Simulation summary

r²SCAN+SOC run on Sc8As4S3 (space group C2/m), As_S[0] defect (site 1 of 2), 30-atom cell, from the pure elements finished: defect formation energy = 1.13 eV
MS-B86bl run on yttrium platinum arsenide (YPtAs) (space group P63/mmc), Hf_Y defect (site 1 of 2), 1 in 12 (remark: doubtful: it includes the strain energy of another functional's geometry) finished: substitution energy = 1.77 eV
r2SCAN run on HfGe3Si2N8 (space group C2/m) finished: lattice constant a = 10.03 Å, lattice constant b = 5.809 Å, lattice constant c = 5.846 Å
HSE06 run on yttrium scandium nitride (YSc7N8) (space group P4/mmm), C_N defect (site 3 of 5), 6.25% C finished: calculated gap between filled and empty levels = 0.000 eV, calculated widest gap near the Fermi level = 0.305 eV
HSE06 run on vanadium tantalum oxide (VTaO4) (space group P21/c), (001) facet, 7.5 Å film finished: largest spin moment on one atom = 1.646 μB
HSE06 run on Ta3W5 (space group Im-3m), neutral W-on-Ta antisite, 32-atom cell finished: density of states within about 0.4 eV of the Fermi level = 0.417 states/eV per atom
PBEsol run on LuRhSn intermetallic (space group P-62m), (10-10) facet, 13.0 Å film (remark: doubtful) finished: density of states within about 0.2 eV of the Fermi level = 0.661 states/eV per atom
rVV10 run on Y4ZrSi3 (space group P-31m) finished: density of states within about 0.4 eV of the Fermi level = 0.781 states/eV per atom